Computed values

compound & symmetry & theory & result & experiment \\
\hline
monoclinic GaAl(BO₃)₂ & No. 13 & DFT (r2SCAN) & theoretical density 4.08 g/cc; formation energy with respect to competing phases 214 meV per atom; cohesive energy of the solid 6.02 eV atom⁻¹ & - \\
orthorhombic SrInGaO₄ & No. 62 & DFT (r2SCAN) & theoretical density 6.58 g/cc; formation energy with respect to competing phases 66 meV per atom; cohesive energy of the solid 4.89 eV atom⁻¹ & - \\
1T-iridium ditelluride & - & r2SCAN+D4 & theoretical density 10.14 g/cc; formation energy with respect to competing phases 38 meV per atom; electronic density of states at the Fermi level N(E_F) 0.57 per eV per atom & density = 10.3 g/cm³ (X-ray density) \\
tetragonal ScCu₂Si₂ & No. 139 & DFT (r2SCAN) & theoretical density 5.23 g/cc; formation energy with respect to competing phases -35 meV per atom; cohesive energy of the solid 4.76 eV atom⁻¹; electronic density of states at the Fermi level N(E_F) 0.20 per eV per atom & - \\
orthorhombic ScTi₂N₃ & No. 71 & DFT (PBEsol) & theoretical density 5.15 g/cc; formation energy with respect to competing phases 16 meV per atom; electronic density of states at the Fermi level N(E_F) 0.33 per eV per atom & - \\
YMoB4 & Pbam & DFT (r2SCAN) & theoretical density 5.96 g/cc; formation energy with respect to competing phases -41 meV per atom; cohesive energy of the solid 6.41 eV atom⁻¹ & - \\
monoclinic Sc₅Ta₂B₁₂ & No. 10 & DFT (r2SCAN) & theoretical density 6.05 g/cc; formation energy with respect to competing phases 15 meV per atom; cohesive energy of the solid 6.70 eV atom⁻¹; electronic density of states at the Fermi level N(E_F) 0.25 per eV per atom & - \\
rhombohedral PbBiAsS & No. 160 & rev-vdW-DF2 & theoretical density 7.87 g/cc; formation energy with respect to competing phases 37 meV per atom & - \\
monoclinic Ni₈AlGe₃ & No. 6 & DFT (r2SCAN) & theoretical density 8.66 g/cc; formation energy with respect to competing phases 2 meV per atom; cohesive energy of the solid 4.68 eV atom⁻¹; electronic density of states at the Fermi level N(E_F) 0.38 per eV per atom & - \\
orthorhombic AlN (aluminium nitride) & No. 55 & DFT (r2SCAN) & theoretical density 3.25 g/cc; formation energy with respect to competing phases 15 meV per atom; cohesive energy of the solid 5.81 eV atom⁻¹ & AlN (P63mc): density = 3.3 g/cm³ (ceramic, AlN > 97%), cohesive energy = 5.76 eV per atom (heats of formation) \\
monoclinic Bi₃InTe₄ & No. 6 & r2SCAN+rVV10 & theoretical density 7.67 g/cc; formation energy with respect to competing phases 29 meV per atom; cohesive energy of the solid 2.79 eV atom⁻¹; electronic density of states at the Fermi level N(E_F) 0.15 per eV per atom & - \\
hexagonal lanthanum(III) oxide & - & DFT (r2SCAN) & theoretical density 6.58 g/cc; formation energy with respect to competing phases -446 meV per atom; cohesive energy of the solid 6.96 eV atom⁻¹ & density = 6.51 g/cm³ (theoretical full density), cohesive energy = 7.04 eV per atom \\
tetragonal NiRu₃Al₄ & No. 123 & DFT-LDA & theoretical density 7.78 g/cc; formation energy with respect to competing phases 43 meV per atom; electronic density of states at the Fermi level N(E_F) 0.64 per eV per atom & - \\
CaZnTaN3 & Cc & DFT (r2SCAN) & theoretical density 6.30 g/cc; formation energy with respect to competing phases 12 meV per atom; cohesive energy of the solid 5.39 eV atom⁻¹ & - \\
monoclinic BiSbS₄ & No. 12 & r2SCAN+rVV10 & theoretical density 5.29 g/cc; formation energy with respect to competing phases 17 meV per atom; cohesive energy of the solid 3.25 eV atom⁻¹ & - \\
monoclinic LaFeGe₂O₇ & No. 14 & r2SCAN+U & theoretical density 5.26 g/cc; formation energy with respect to competing phases 3 meV per atom & - \\